Compound  Space group  System  Functional  Remark  Result
Rb$_{2}$AsPSe$_{6}$  Imm2  -  r2SCANh+SOC  doubtful: it includes the strain energy of another functional's geometry  energy of mixing ΔE$_{mix}$ (reference states: RbPSe$_{3}$ and RbAsSe$_{3}$, both in space group Immm) 1.116 meV per atom
VSn$_{3}$Se$_{8}$  P2/m  -  HSE06+D3(BJ)  doubtful: it relaxed to a cell whose proportions differ from the given one's by over 8%  formation energy per atom -0.51 eV/atom
RbAuO2  C2/m  -  HSE06+BSE  -  binding energy of the first direct exciton 1.977 eV
CaGeBr$_{4}$  C2/m  on the lattice of CaGeCl4  r2SCAN meta-GGA  -  theoretical energy gap 2.65 eV
AlB$_{2}$N$_{3}$  I-4m2  -  HSE06 hybrid DFT  -  theoretical E$_{g}$ (direct) 5.013 eV
NbPd$_{2}$Zn$_{3}$  P4mm  -  MACE-MPA-0 (machine-learned potential)  -  V/N 15.2 Å³/atom
W$_{2}$HfSi$_{2}$C$_{5}$  P3m1  on the lattice of W2TiSi2C5  r2SCAN meta-GGA  -  lowest zone-center optical phonon frequency (negative if imaginary) -35.86 cm^-1
TlAlSSe  Pm  -  vdW-DF2  -  lowest zone-center optical phonon frequency (negative if imaginary) 24.38 cm^-1